Formula & System & Theory & Remark & Length of the shortest hafnium–oxygen bond [Å] & Maximum bond distance r$_{max}$(Hf–O) [Å] & Bond length between surface Hf and adsorbate Cl [Å] \\
\hline
($\bar{1}$11)-oriented monoclinic HfO$_{2}$ after surface hydroxylation (2.3 × 10¹⁴ terminal and 2.3 × 10¹⁴ bridging OH groups/cm²) & surface Hf atom (bonded to 6 O, and to Cl of the adsorbate; 1.6 Å below the adsorbate-free surface's top heavy atom; one of 2 alike) beside the adsorbed product of the step O-H* + Si(nPr)Cl3 → O-Si(nPr)Cl2* + HCl, coverage 0.76 × 10¹⁴ cm⁻² & r2SCAN+rVV10 & the product may have lower forms & 2.00 & 2.30 & 2.61 \\